We ran r²SCAN on rhombohedral AgGa₃ in R3̄m and found that its spin polarization of the current (negative for minority spin) is 0.00 %, its minimum plasma frequency over all directions is 6.62 eV, its ωp (maximum over directions) is 9.42 eV, its resistivity–mean free path product is 9.1 10⁻¹⁶ Ω m², its best-axis ρλ product is 7.7 10⁻¹⁶ Ω m² and its resistivity times electron mean free path along the axis where the product is largest is 13.8 10⁻¹⁶ Ω m². When ZnSnO2 in Pca21 is calculated with HSE, the heat of formation is -1.37 eV per atom. We ran r²SCAN on Ti4Ta3C4N3 in R-3m and found that its bulk elastic modulus is 305 GPa. When tetragonal PbSe₂ in I4/mcm is calculated with r2SCAN+rVV10, the crystal density is 7.56 g/cm^3, the decomposition energy ΔEd (compound minus competing phases) is 30 meV atom⁻¹, the E_coh per atom is 3.25 eV per atom and the N(EF) is 0.01 per eV per atom. We ran an optimally tuned hybrid (PBE-based) on monoclinic CuCdZnAlTe₄ in Pc and found that its tuned short-range Fock exchange fraction α is 32.4 % and its Wannier function spread (tuning orbital) is 3.40 Å². When trigonal CrTiNbO₆ in P3 is calculated with a learned potential, harmonic, on a structure that the potential relaxed and DFT didn't, the lowest zone-center optical phonon frequency (MLIP, imaginary shown as negative) is 160 cm^-1, the highest Γ-point phonon frequency without LO-TO splitting (machine-learning potential) is 831 cm^-1, the lowest cell-doubling zone-boundary phonon frequency (MLIP, imaginary modes shown as negative) is 88 cm^-1, the imaginary soft-mode frequency from an ML potential (most negative value, 0 if none) is 0 cm^-1, the maximum phonon frequency (machine-learning potential) is 866 cm^-1 and the MLIP-predicted mean phonon wavenumber is 402 cm^-1. When the (001) facet of triclinic SiAsS in P1̄ is calculated with r2SCAN+rVV10, the surface energy γ is 0.14 J/m². When Cu4NbPSe3 in R3m is calculated with r²SCAN, the heat of formation is -0.41 eV per atom. When the (101̄7) facet of rhombohedral Zn₂P₂Se₆ in R3̄ is calculated with r2SCAN+rVV10, the surface energy γ is 0.25 J/m². We ran a learned potential, harmonic, on a structure that the potential relaxed and DFT didn't on Ga4V2O11 in P213 and found that its lowest zone-center optical phonon frequency (MLIP, imaginary shown as negative) is 30 cm^-1, its highest Γ-point phonon frequency without LO-TO splitting (machine-learning potential) is 1068 cm^-1, its lowest cell-doubling zone-boundary phonon frequency (MLIP, imaginary modes shown as negative) is 29 cm^-1, its imaginary soft-mode frequency from an ML potential (most negative value, 0 if none) is 0 cm^-1, its maximum phonon frequency (machine-learning potential) is 1073 cm^-1 and its MLIP-predicted mean phonon wavenumber is 408 cm^-1. When the (10-1) surface of BaSr5O6 in C2/m is calculated with r²SCAN, the surface energy γ is 0.56 J/m². We ran r²SCAN on Sc4SiN3 in P63/mmc and found that its mean imaginary relative permittivity ε″ due to interband transitions in the 800–2500 nm range is 23.7, its spectrally averaged (700–1350 nm) volume-normalised absorption of a small nanosphere in water is 8.6 μm² per μm³ and its spectrally averaged (400–700 nm) volume-normalised absorption of a small nanosphere in water is 22.1 μm² per μm³. When tetragonal MgZnO₂ in I4₁/amd (wavelength: 193, thickness: 1200, diameter: 40, bias: 3, gap: HSE06, bands: semilocal) is calculated with AMSET (on r2SCAN's bands), the electron mobility in the photodiode is 198.5 cm2/V·s and the μp in the photodiode is 41.7 cm2/V·s. We ran r2SCAN, quasi-harmonic to first order on CaSnN2 in R-3m and found that its average linear CTE at 300 K (r2SCAN) is 8.8 10⁻⁶/K, its r²SCAN mean coefficient of linear thermal expansion (CLTE) between 300 and 1000 K is 10.2 10⁻⁶/K, its average Grüneisen parameter at 300 K (r2SCAN) is 1.61 and its thermal pressure coefficient αK_T at 300 K calculated with r²SCAN is 4.05 MPa/K. We ran PBEsol, with HSE06's band energies on tetragonal ZnPtS₂ in P4₂/mmc (carriers: both) and found that its electron mobility μe along the most favorable axis, from full electron–phonon matrix elements is 300 cm2/V·s, its electron mobility perpendicular to the c axis in a tetragonal, trigonal or hexagonal crystal is 250 cm2/V·s, its c-axis electron mobility (tetragonal, trigonal or hexagonal) is 300 cm2/V·s, its weighted electron mobility μ(m*_DOS/me)^(3/2) is 230 cm2/V·s, its electron momentum relaxation time is 56 fs and its magnitude of the Seebeck coefficient at an electron concentration of 10¹⁸ cm⁻³ in that model is 440 μV K⁻¹. We ran r2SCAN+rVV10 on triclinic Nb₂SiTe₄ in P1̄ and found that its heat of formation is -0.57 eV per atom. We ran r2SCAN+rVV10 on tetragonal CuAl₃P₂Se₂ in P4̄m2 and found that its cell volume per atom is 20.9 Å³/atom. When monoclinic Na₃LiBe₂F₈ in C2/c is calculated with GGA-PBEsol, the shear modulus μ is 20 GPa and the Young's modulus is 53 GPa. We ran r2SCAN, of the electrons alone, at long wavelengths on BAsO3 in P212121 and found that its refractive index anisotropy (Δn) is 0.092 and its n is 1.690. When tetragonal ScOs₄B₄ in I4₁/acd is calculated with GGA-PBEsol, the heat of formation is -0.32 eV per atom. When alpha-GeS is calculated with HSE, the calculated VBM–CBM gap is 1.06 eV. Experimentally, GeS (Pnma) has a band gap of 1.65 eV. We ran r²SCAN on LaPrFeN2 in Pnma and found that its heat of formation is -1.18 eV per atom. We ran r²SCAN on monoclinic Tl₂AgAl₃Si₃O₁₂ in Cc (temperature: 300) and found that its lattice thermal conductivity along the most conductive direction at 300 K (r2SCAN) is 1.12 W/(m K), its κL (avg., isotopically pure, 300 K, r2SCAN-BTE) is 1.05 W/(m K), its 4-phonon to total scattering rate ratio for heat-carrying modes (phonon BTE, r2SCAN, 300 K) is 25.7 %, its r2SCAN BTE mean free path Λ50 at 50% thermal conductivity accumulation at 300 K is 2.2 nm, its κph,a (300 K, r2SCAN BTE) is 1.00 W/(m K) and its component of the lattice thermal conductivity tensor along b at 300 K (DFT-r2SCAN, BTE) is 1.05 W/(m K). We ran r²SCAN on Mg2TiNi2 in P-3m1 and found that its crystal density is 4.42 g/cm^3, its decomposition energy ΔEd (compound minus competing phases) is 151 meV atom⁻¹, its E_coh per atom is 3.61 eV per atom and its N(EF) is 0.79 per eV per atom. When cubic KBiTe₂ in Fd3̄m (temperature: 300) is calculated with Boltzmann equation in PET-MAD, on a structure that the potential relaxed and DFT didn't, the coherence fraction κC/κL at 300 K (MLIP, BTE) is 28.25 %, the four-phonon scattering fraction for heat-carrying phonons at 300 K (BTE, MLIP) is 10.3 %, the phonon mean-free-path at a normalised accumulated thermal conductivity of 0.5 at 300 K (Peierls–Boltzmann equation, ML interatomic potential) is 7.4 nm, the lattice thermal conductivity κa at 300 K (Boltzmann transport, ML potential) is 0.83 W/(m K), the MLIP-BTE κl ∥ b at 300 K is 0.83 W/(m K) and the κph ∥ c (300 K, BTE, ML potential) is 0.83 W/(m K). When orthorhombic K₂Se₃ in Immm is calculated with r2SCAN+rVV10, the bulk elastic modulus is 30 GPa. When rhombohedral MgSi₂P₂Cl₂ in R3m is calculated with r2SCAN+rVV10, the shear modulus μ is 22 GPa and the Young's modulus is 54 GPa. When Zn2InOF5 in P21 is calculated with r2SCAN+rVV10, the crystal density is 5.34 g/cm^3, the decomposition energy ΔEd (compound minus competing phases) is 80 meV atom⁻¹ and the E_coh per atom is 3.93 eV per atom. When LiSrVO4 in I-4 is calculated with r²SCAN, the net magnetic moment μ is 0.00 μB per atom. When monoclinic TlBiO₂ in Pm is calculated with HSE06 with spin-orbit coupling, the HSE06 single-axis weight of the spin polarisation at the bottom of the conduction band is 77 %, the CBM spin splitting (HSE06) is 187 meV, the HSE06+SOC band gap is 1.47 eV, the HSE06 share of the spin texture along one axis near the VBM is 71 %, the HSE06 spin splitting at the valence band maximum is 109 meV and the linear spin-splitting coefficient at the valence band maximum (HSE06) is 0.97 eV Å. We ran r2SCAN+rVV10, for the best-conducting or the mean polarisation on tetragonal W₂Ga₄Ge in P4/mbm (remark: above a zero of ε1 at 1.34 eV that is too damped to count) and found that its first plasmon energy Ep (best-conducting or mean polarisation) is 18.36 eV. We ran r²SCAN on tetragonal NpCoC₂ in P4/nmm and found that its largest atom-resolved magnetic moment is 2.80 μB, its spontaneous magnetization is 0.00 T, its magnitude of the spin polarisation of the Fermi-level density of states is 0.00 % and its energy change from FM to the most stable non-FM ordering is -30 meV per magnetic atom.